{"formula": "V2Sn2S7Se", "sg": "P3m1", "case": "-1% uniaxial strain along [11-20]", "xc": "PBE+D3(BJ)", "⟨ε⊥⟩ [%]": 0.273}